First-principles data

[DFT (PBE)] cubic CaUSn6 in Fm-3m: magnetic moment = 0.0 μB per atom
[r²SCAN+rVV10] orthorhombic CaMn2O4 in Ama2: magnetic moment = 0.0 μB per atom
[DFT (PBE)] tetragonal La2Te in I4/mmm: magnetic moment = 0.0 μB per atom
[r2SCAN meta-GGA] rhombohedral Sr3Er4O9 in R3 (remark: 4f moments left out): magnetic moment = 0.0 μB per atom